| compound | symmetry | system | theory | remark | result | measured |
|---|---|---|---|---|---|---|
| Al2O3 | R-3, No. 148 | (11-20) slab, 9.6 Å thick film | PBE0@PBE | - | electron affinity 2.83 eV | Al2O3 (amorphous): electron affinity 3 eV |
| VWN2 | Pmm2, No. 25 | Sn substitutional on W (Sn_W), Sn doping level: 12.5% | r2SCAN | - | lattice parameter a 2.785 Å; lattice parameter b 2.829 Å; length of lattice vector c 4.870 Å; mean distance between the dopant and its 6 nearest neighbours 2.270 Å; relative change in mean atomic volume 1.671 % | - |
| SrMg2Bi2 | P-3m1, No. 164 | (11-20) slab, 9.7 Å thick film | PBE | - | average nearest-neighbor distance 3.014 Å; distance between the top and bottom atomic planes of the slab 7.670 Å; minimum atomic pair distance r_min 2.906 Å | - |
| TaW2 | Fmmm, No. 69 | - | PBEsol | - | ΔE_f -0.07 eV atom⁻¹ | - |
| Si | Ia-3, No. 206 | (110) slab, 7.0 Å layer with hydrogen surface passivation | r2SCAN | - | VBM depth below vacuum 4.85 eV | - |
| ordered InSe0.5S0.5 | P-6m2, No. 187 | - | PBE+D3(BJ) | - | lattice parameter a 3.945 Å; length of lattice vector c 16.41 Å; crystal density 5.114 g/cm3; average nearest-neighbor distance 2.592 Å; mean nearest-neighbour (NN) distance of indium for a coordination number of 4 2.640 Å | - |
| TiNbC2 | R-3m | (11-20) surface, 9.3 Å film | PBEsol | - | E_vac − E_F 3.95 eV | - |
| NaGaO2 | - | atomically thin sheet | PBEsol | doubtful | electron affinity 1.20 eV | - |
| ordered MoS1.5Te0.5 | - | atomically thin sheet | PBEsol | - | electron affinity 3.87 eV | - |
| LaRu2Si2 | I4/mmm | Ga substituting for Si, 1 in 10 | r2SCAN | - | density of states N(E) averaged over approximately E_F ± 0.4 eV 0.449 states/eV per atom | - |
| Hf2TaNb2C5 | C2/m, No. 12 | - | PBEsol | - | density of states N(E) averaged over approximately E_F ± 0.4 eV 0.294 states/eV per atom | - |
| SnS2 | Fd-3m | (001) surface, 5.3 Å film | PBE | - | average nearest-neighbor distance 2.498 Å; distance between the top and bottom atomic planes of the slab 3.008 Å; minimum atomic pair distance r_min 2.484 Å | - |
| Co2Cu | P2/m | (001) surface, 18.2 Å film | r2SCAN+rVV10 | doubtful: it includes the strain energy of another functional's geometry | γ_surf 2.11 J/m² | - |
| PdTeSe | P3m1 | I substituting for Te, 25% I | PBEsol | - | density of states N(E) averaged over approximately E_F ± 0.4 eV 0.481 states/eV per atom | - |
| ordered Ge0.5Si0.5O2 | Pc, No. 7 | - | HSE06@PBE | - | calculated electronic band gap 6.13 eV | - |
| BiSbTe3 | P2/m, No. 10 | - | PET-OMat-S+D3(BJ) (machine-learned potential) | - | ΔE_f -0.17 eV atom⁻¹ | - |